Computed values

TaMoN2 [P63/mmc], neutral N vacancy, 32-atom cell, from the pure elements by PET-OMat-S (machine-learned potential) → defect formation energy 3.07 eV
InGa3O6 [Cm], neutral O vacancy (site 3 of 6), 30-atom cell, from the pure elements by DFT-PBE → defect formation energy 4.02 eV
MoTe₄Br, neutral vacancy on the Mo sublattice (V_{Mo}) in a sheet, 36 atoms per supercell, pure elements as reference by revTPSS (remark: doubtful: it includes the strain energy of another functional's geometry) → defect formation energy 2.45 eV
Mg₄P₂Se [P4/mmm], neutral vacancy on the P sublattice (V_{P}), 28 atoms per supercell, pure elements as reference by PET-OMAD-S (machine-learned potential) → defect formation energy 0.56 eV
monoclinic HfO2 [P21/c], neutral Hf vacancy, 24-atom cell, O-rich by WC (remark: doubtful: it includes the strain energy of another functional's geometry) → defect formation energy 5.57 eV
Ga₂PAs [P2], neutral antisite As on the P sublattice (As_{P}) (site 2 of 2), 32 atoms per supercell, pure elements as reference by DFT-PBEsol → defect formation energy 0.19 eV
ZrHf₂CN₂ [P3m1], neutral N self-interstitial (Nᵢ), 24 atoms per supercell, pure elements as reference by DFT (LDA) (remark: doubtful: it includes the strain energy of another functional's geometry) → defect formation energy 1.79 eV
PdCdLi₂ [Fm-3m], neutral vacancy on the Pd sublattice (V_{Pd}), 32 atoms per supercell, pure elements as reference by WC (remark: doubtful: it includes the strain energy of another functional's geometry) → defect formation energy 1.32 eV